Computed values

crystal & space group & case & theory & result \\
\hline
(100) orthorhombic Ga3Pd surface & #63 & 8.5 Å thick & PET-MAD-S 1.6 (machine-learned potential) & surface energy γ 0.93 J m-2 \\
(110) tetragonal Ir2TaTi surface & #123 & 6.1 Å thick & DFT-PBEsol & theoretical bandgap 0.00 eV \\
tetragonal AuRh2Ti3 & #123 & manganese on the titanium site (next to 8 Rh and 4 Ti), substituted fraction x = 1/12 & DFT-PBEsol & density of states within about 0.4 eV of the Fermi energy 1.071 states/eV per atom; DOS spin polarization near E_F 2.36 %; total magnetic moment per cell 7.702 μ_B; largest atomic spin magnetic moment 3.607 μ_B \\
(101) tetragonal Ru5SiTi4 surface & #123 & 11.9 Å thick & SCAN+rVV10 & E_vac − E_F 3.71 eV \\